DFT results

Fe6AlGe (iron aluminum germanide) [P-6m2, #187], neutral Al_Fe defect (site 2 of 2), supercell of 24 atoms | OFR2 | electronic DOS in a window of about ±0.4 eV centered on the Fermi energy: 0.674 states/eV per atom | spin polarisation in the vicinity of the Fermi level: -28.81 % | M_tot per cell: 37.49 μ_B | maximum site-projected spin moment: 2.348 μ_B